DFT results

Crystal	Symmetry	System	Functional	Remark	Result
hydroxyl-covered monoclinic HfO<sub>2</sub>(-111) with OH densities of 2.3 nm⁻² (terminal) and 2.3 nm⁻² (bridging)	-	Si atom (in Cl3Si; bonded to 3 Cl, and to 2 O of the surface) of the adsorbed product of the step O-H* + SiCl4 → O-SiCl3* + HCl, coverage 0.76 per nm²	r²SCAN ΔSCF on r²SCAN+rVV10 geometries	not checked against measurements; the product may have lower forms	Si 2p3/2 binding energy shift relative to Si bonded to 4 Cl in gas-phase SiCl<sub>4</sub> -2.51 eV; initial-state component of the Si 2p3/2 binding energy shift with respect to Si coordinated by 4 Cl atoms in gaseous SiCl<sub>4</sub> -1.25 eV; final-state term of ΔBE(Si 2p3/2) vs. gas-phase SiCl<sub>4</sub> (reference Si bonded to 4 Cl) -1.26 eV
InGaZnO<sub>4</sub> (amorphous, low density, 5.53 g/cm³)	-	O atom (bonded to 1 In, 1 Ga and 1 Zn; 2.88 Å from the defect) at an O vacancy holding two H (charge +2; as one H on metal and a hydroxyl; the missing O was bonded to 1 In and 2 Ga; nearest metals Ga at 1.7 Å, In at 2.2 Å, Ga at 2.5 Å, Zn at 3.0 Å and Ga at 3.5 Å)	r²SCAN	such values missed their lab check; a learned potential made the glass	¹⁷O C_Q -4.40 MHz; quadrupole asymmetry parameter η 0.69
alpha-quartz SiO<sub>2</sub>	-	copper at an interstitial site, in its lowest form at each charge	HSE	the supercell may bias an open shell's anisotropy; not checked against measurements	ε(+2/+1) − E<sub>VBM</sub> at ΔV/V = -1.5% (hydrostatic) 1.385 eV; ε(+2/+1) − E<sub>VBM</sub> at ΔV/V = +1.5% (hydrostatic) 1.318 eV; (+2/+1) charge transition level above the VBM at -2% biaxial strain in the (001) plane 1.405 eV; (+2/+1) charge transition level above the VBM at +2% biaxial strain in the (001) plane 1.278 eV; ε(+2/+1) − E<sub>VBM</sub> for the lowest-energy orientation under [100] uniaxial stress at -1% strain 1.380 eV; ε(+2/+1) − E<sub>VBM</sub> for the lowest-energy orientation under [100] uniaxial stress at +1% strain 1.338 eV
MgO	Fm-3m	C on O's site, charge +4, C relaxed off the site, like an interstitial beside a vacancy, no free-carrier scattering	PBEsol (partly with r²SCAN force constants) + T-matrix and Boltzmann transport	the same calculation in r2SCAN missed its lab check on dopants that give free carriers; the defect's scattering is probably a little low	number density of defects degrading the 300 K lattice thermal conductivity by 10% 1.2e+19 per cm³; number density of defects degrading the 300 K lattice thermal conductivity by 50% 1.6e+20 per cm³
c-BN	-	germanium substitutional on boron, charge +1, no free-carrier scattering, 1e20 defects/cm³	r²SCAN + T-matrix and Boltzmann transport	this method missed its lab check on dopants that give free carriers	avg. phonon-defect scattering rate (ΔM only, f = 3 THz) 0.69 ns⁻¹; avg. phonon-defect scattering rate (ΔM only, f = 4 THz) 2.8 ns⁻¹; avg. phonon-defect scattering rate (ΔM only, f = 6 THz) 35 ns⁻¹; avg. phonon-defect scattering rate (ΔM only, f = 8 THz) 450 ns⁻¹; avg. phonon-defect scattering rate (ΔM only, f = 12 THz) 100 ns⁻¹; avg. phonon-defect scattering rate (ΔM only, f = 16 THz) 64 ns⁻¹
COOH adsorbed on Al/Co-terminated CoAl(110)	-	-	rev-vdW-DF2	this method missed its lab check	E<sub>form</sub> (ref. H<sub>2</sub>O(g), CH<sub>4</sub>(g), H<sub>2</sub>(g)) 0.88 eV
cyclo[CH2CH2CH2CHCH] adsorbed on W(110)	-	-	rev-vdW-DF2	-	change in zero-point energy upon adsorption -0.07 eV; net charge of the adsorbed species by Bader analysis -0.84 e; ΔΦ upon adsorption (1 adsorbate per 1.14 nm²) -0.72 eV; highest harmonic wavenumber of the adsorbate 2999 cm^-1
Zr<sub>2</sub>Al<sub>2</sub>O<sub>7</sub> in the amorphous state	-	reaction Al-O + NH3 → Al-NH2 + H-O of one molecule with one Al-O bond, lowest found in a search over such bonds	rev-vdW-DF2 on r²SCAN+rVV10 geometries	the same calculation in r2SCAN+rVV10 missed its lab check on reaction energies; a learned potential made the glass; the search is unsure in glasses with a metal; the attacked bond doesn't fully break	ΔE<sub>rxn</sub> (vs. free molecule + empty glass, negative = favourable) 0.40 eV
amorphous Al<sub>2</sub>O<sub>3</sub> surface with an OH density of 7.2 nm⁻²	-	reaction [C6H6N]* + MoCl5 → Cl* + [C6H6N]MoCl4 at a full inhibitor layer of aniline (bound by aniline + OH* → C6H6N* + H2O; 4.5 per nm²), 1.11 nm² cell, gas at 10 Pa	transition-state theory on r²SCAN+rVV10	not checked against measurements; a higher saddle may lie on the way; from a constrained structure, not a true saddle; one patch of a glass that a learned potential made; the constraint may raise the top; the slab has a lower form; with estimated vibrations	base-10 logarithm of the per-site net rate in s⁻¹ at 250 °C, assuming no competing reactions -20.1; base-10 logarithm of the per-site net rate in s⁻¹ at 400 °C, assuming no competing reactions -16.1; base-10 logarithm of the per-site net rate in s⁻¹ at 550 °C, assuming no competing reactions -13.6
gaseous PhOMe	-	name: anisole	B2GP-PLYP-D3(BJ)//ωB97X-D3(BJ)	-	vertical ionization energy 8.38 eV; adiabatic ionization potential 8.15 eV
subsurface interstitial S under the Rh(111) surface	-	1.8 S atoms/nm², most stable site 2.15 to 4.3 Å deep	rev-vdW-DF2	-	signed vertical distance of S above the clean slab's top atoms -3.14 Å; shortest S–Rh distance 2.14 Å; Bader effective charge of S -0.12 e
CH3CH2CH3 adsorbed on Mo(111)	-	-	detailed balance with unit sticking on optB88-vdW//rev-vdW-DF2	the same calculation in rev-vdW-DF2 missed its lab check on binding energies	log10 of the desorption rate constant in s⁻¹ at 200 °C 11.0; log10 of the desorption rate constant in s⁻¹ at 300 °C 11.7; log10 of the desorption rate constant in s⁻¹ at 400 °C 12.2